Within r²SCAN, Ni3Ag2Ga (Cmmm, no. 65) is found to have a near-Fermi-level density of states (DOS, window half-width ≈ 0.2 eV) of 0.463 states/eV per atom.

Within OFR2, NbSnSi6C4Ge4 (Amm2, no. 38) (remark: doubtful: it includes the strain energy of another functional's geometry) is found to have a formation energy per atom of 0.30 eV per atom.

Within r²SCAN, Ba4RhAg3 (R-3m, no. 166) is found to have a volume of 31.6 A^3/atom.

AgSn2Sb (Imma) was studied in PBEsol, where its volume equals 25.5 A^3/atom.

Ag2O (P42/mnm) was studied in LDA, where its formation energy per atom equals -0.14 eV per atom. When Ag2O (cubic, Pn-3m) is measured, the formation enthalpy is -31 kJ/mol (298 K).

Within rev-vdW-DF2, C22H12N2O2S (P-1, no. 2) (external pressure of 2 GPa) (remark: doubtful) is found to have a conduction-band effective mass of 4.17 mₑ.

Ta2Cu (Fmmm, no. 69) (with the lattice vectors of Ta2Au) was studied in r²SCAN, where its mean distance to the closest neighbouring atom equals 2.828 angstrom and its mean distance d_avg of the 12 nearest atoms from the Cu site equals 2.911 angstrom.

Rb2SrCdAs2 (P-4m2, no. 115) was studied in HSEsol, where its calculated band gap equals 1.03 eV.

In2Ge2S7 (C2/m) was studied in PBEsol, where its volume equals 23.8 A^3/atom.

Rh2Co3 (Fmmm, no. 69) (external pressure of 10 GPa) was studied in PBEsol, where its longest Co–neighbour distance in the first coordination sphere equals 3.009 angstrom and its volume change equals -3.755 %.

NaZnCdInS4 (P1, no. 1) (P1 ordering, 80% unlike pairs) was studied in MACE-MPA-0 (machine-learned potential), where its shear modulus (VRH average) equals 13.76 GPa, its VRH Young's modulus equals 37.07 GPa, its maximum zone-centre vibrational frequency of the computational cell equals 333.7 cm⁻¹, its ΔE vs. Cm order equals 4.062 meV per atom, its ν (Hill average) equals 0.347 and its longitudinal sound speed in the polycrystalline material equals 3.995 km/s.

K5AuO2Se (P4/mmm, no. 123) was studied in PBEsol, where its lowest zone-center optical phonon frequency (negative if imaginary) equals 56.55 cm⁻¹.

Ti3Ni13 (P-6m2) was studied in PBEsol, where its formation energy per atom equals -0.35 eV per atom.

Within OFR2, WMoRuCo (Pmm2, no. 25) is found to have a volume of 13.7 A^3/atom.

ZnIn3AsSe4 (P1, no. 1) (P1 ordering, 50% unlike pairs) was studied in PBEsol+D3(BJ), where its calculated band gap equals 0.88 eV.

Within LDA, NbCo2NiSi5 (P3m1, no. 156) (uniaxial strain ε = +1.5% along [1-100]) is found to have a near-Fermi-level density of states (DOS, window half-width ≈ 0.2 eV) of 0.239 states/eV per atom.